DFT results

crystal  system  method  remark  layer-projected DOS at the Fermi energy, cation layer 7 [per eV per cation]  layer-projected DOS at the Fermi energy, cation layer 8 [per eV per cation]  layer-projected DOS at the Fermi energy, cation layer 9 [per eV per cation]  layer-projected DOS at the Fermi energy, cation layer 10 [per eV per cation]  layer-projected DOS at the Fermi energy, cation layer 11 [per eV per cation]  layer-projected DOS at the Fermi energy, cation layer 12 [per eV per cation]
short-circuited capacitor of tetragonal P4mm PbTiO3 (001) between a SrO-terminated SrRuO3(001) bottom electrode and a SrO-terminated SrMoO3(001) top electrode  17 cation planes thick, ending in TiO2, cubic perovskite SrRuO3 and cubic perovskite SrMoO3 strained to fit the film, abrupt single-domain model, polarized away from the top interface, planes counted from the interface that the polarization points away from  r2SCAN+rVV10  not checked against measurements  2.6e-06  2.2e-05  0.00013  0.00021  0.012  0.0015